Calculated properties

HSE06@PBE gives monoclinic ordered In₀.₇₅Al₀.₂₅P₀.₅As₀.₅ [Cm] ((001) plane strained biaxially by -2%) a calculated lowest direct bandgap of 1.404 eV.

GGA-PBEsol gives tetragonal ZrSeN₂S [I4̄m2] an atomic volume of 16 Å^3/atom.

GGA-PBE predicts that B2 MnPd (remark: not the ground state) has a lattice constant a of 3.123 Å, a density of 8.798 g/cc and a nearest-neighbor distance averaged over all atoms of 2.704 Å. In the lab, it shows a = 3.16 Å (β, CsCl type, approximate).

GGA-PBEsol predicts that tetragonal Sc₃Si₂N₃O₄ [I4̄m2] has an atomic volume of 9 Å^3/atom.

PET-OMat-S (machine-learned potential) predicts that cubic perovskite lead metastannate [Pm3̄m] has a polycrystalline shear modulus in the Voigt-Reuss-Hill approximation of 79.09 GPa, an isotropic Young's modulus in the Voigt–Reuss–Hill (VRH) scheme of 200.6 GPa, an elastic stiffness coefficient c11 of 258.9 GPa, an elastic stiffness coefficient c12 of 86.76 GPa, an elastic stiffness coefficient c44 of 74.74 GPa and a Voigt-Reuss-Hill Poisson ratio ν_VRH of 0.268.

r²SCAN gives orthorhombic Co₇Ni [Pmm2] ((001) biaxial strain, ε_∥ = +1.5%, ε_⊥ = 0) a net spin moment of 1.6 μB/atom.

PET-OMAD-S (machine-learned potential) predicts that diamond cubic silicon has a polycrystalline shear modulus in the Voigt-Reuss-Hill approximation of 50.73 GPa, an isotropic Young's modulus in the Voigt–Reuss–Hill (VRH) scheme of 127.6 GPa, an E − E(Cmcm) of -90.40 meV per atom, a Voigt-Reuss-Hill Poisson ratio ν_VRH of 0.258, an empirical-model Hv of 7.661 GPa and a polycrystalline longitudinal elastic wave velocity v_l of 8.176 km s⁻¹. Measurements on it find a shear modulus of 63.7 GPa (300 K), a Young's modulus of 165 GPa (single crystal, whisker), a Poisson's ratio of 0.28 (298 K), a Knoop hardness of 1150 kgf/mm² (diamond, 300 K) and a longitudinal speed of sound of 8.47 km/s.

MACE-MPA-0 (machine-learned potential) gives stannite copper manganese tin sulfide [I4̄2m] ((110) plane strained biaxially by +3%) a strain energy of 11.90 meV per atom and a mean biaxial stress (tension positive) of 3.038 GPa.

GGA-PBEsol predicts that trigonal RhCu [P3m1] has an atomic volume of 13 Å^3/atom.

GGA-PBEsol gives tetragonal BAlN₂ [P4̄m2] a calculated lowest direct bandgap of 2.938 eV.

CHGNet 0.3.0 (machine-learned potential) gives alpha-caesium lead iodide [Pm3̄m] (remark: without LO-TO splitting) a highest phonon wavenumber at q = 0 (without LO–TO splitting) of 77 cm^-1.

GGA-PBEsol predicts that rhombohedral Bi₂FeAlO₆ [R3] has a minimum optical phonon frequency ω_min at the Γ point (imaginary modes negative) of 87.38 cm^-1.

SCAN predicts that tetragonal TiMoRh₃Co₃ [P4mm] ((001) biaxial strain, ε_∥ = +1.6%, ε_⊥ = 0) has an electronic DOS in a window of about ±0.2 eV centered on the Fermi energy of 0.653 states/eV per atom.

GGA-PBE predicts that tetragonal niobium dioxide (NbO₂) [I4₁/amd] (at the lattice parameters of TiO₂) has an electronic DOS in a window of about ±0.2 eV centered on the Fermi energy of 0.248 states/eV per atom.

rev-vdW-DF2 predicts that rhombohedral GeBiSbSe₄ [R3m] has a density of 6.442 g/cc, a nearest-neighbor distance averaged over all atoms of 2.836 Å, a lattice constant a of 4.077 Å, a unit cell dimension c of 38.64 Å and an average first-shell bond length around the Se site of 2.909 Å.

GGA-PBE predicts that tetragonal MgLa₂O₄ [I4/mmm] has an E_form of -3.2 eV per atom.

GGA-PBE predicts that monoclinic ordered Al₀.₁₂₅Ga₀.₈₇₅P₀.₁₂₅As₀.₈₇₅ [Cm] has an atomic volume of 23 Å^3/atom.

HSE predicts that LiZnPSe4 [I-4] has a calculated bandgap energy of 2.6 eV.

rVV10 gives SnGeO4 [P-3m1] (+2% biaxial strain in the (0001) plane) a lattice constant a of 3.176 Å, a density of 5.490 g/cc, a nearest-neighbor distance averaged over all atoms of 2.079 Å, a shortest bond length from Sn to its first coordination sphere of 2.114 Å, a maximum distance from Sn to its first-shell neighbors of 2.114 Å and a strain along the (0001) plane normal of -1.661 %.

GGA-PBE gives cubic BiPb₂TaO₆ [Fm3̄m] an atomic volume of 16 Å^3/atom.

GGA-PBE predicts that K2Sn2Si2O7 [P-3m1] has a m_e* of 0.55 m_e.

r²SCAN gives monoclinic Ge₂In₂STe₄ [Cm] (P = 2 GPa) a lattice constant a of 13.04 Å, a unit-cell parameter b of 5.873 Å, a unit cell dimension c of 9.146 Å, a density of 6.140 g/cc, a nearest-neighbor distance averaged over all atoms of 2.710 Å and a shortest bond length from S to its first coordination sphere of 2.574 Å.

LDA predicts that cubic sodium antimonate (NaSbO₃) [Pm3̄m] has a minimum optical phonon frequency ω_min at the Γ point (imaginary modes negative) of 58.99 cm^-1.

rev-vdW-DF2 predicts that trigonal ZrSnSSe₃ [P3m1] ((0001) plane strained biaxially by +1.2%) has a reciprocal of the direction-averaged inverse hole effective mass of 0.602 m_e, a strain energy of 2.819 meV per atom and a mean biaxial stress (tension positive) of 1.506 GPa.

r²SCAN predicts that triclinic Mn₂SbO₄ [P1̄] has a net spin moment of 0.7 μB/atom.

GGA-PBE gives tetragonal SnSi₂Ge₃ [I4̄m2] ((001) plane strained biaxially by -3%) a lattice constant a of 3.970 Å, a unit cell dimension c of 17.80 Å, a density of 4.648 g/cc, a nearest-neighbor distance averaged over all atoms of 2.447 Å, a shortest bond length from Sn to its first coordination sphere of 2.601 Å and a maximum distance from Sn to its first-shell neighbors of 2.601 Å.

r²SCAN gives Zn2InCrO5 [P63/mmc] a largest on-site spin moment of 2.920 μ_B.

optB88-vdW gives orthorhombic ordered Ge₀.₀₆₂₅Si₀.₉₃₇₅ [Amm2] ((010) plane strained biaxially by +0.5%) (remark: doubtful) a m_e* of 0.27 m_e.

GGA-PBEsol gives CuPt-ordered In₀.₅Ga₀.₅As [R3m] a lattice constant a of 4.156 Å, a unit cell dimension c of 20.43 Å, a density of 5.451 g/cc and a nearest-neighbor distance averaged over all atoms of 2.500 Å.

LDA gives a nanosheet of WSSe (remark: doubtful) a workfunction of 5.1 eV.

TPSS gives tetragonal BeHg₃O₄ [I4̄2m] (remark: doubtful) an electronic DOS in a window of about ±0.2 eV centered on the Fermi energy of 0.086 states/eV per atom.

r²SCAN predicts that orthorhombic ordered Ta₀.₂₅Nb₀.₇₅O₂ [Cmmm] ([010]–[100] shear strain: +5.4%) has a calculated bandgap energy of 0.0 eV.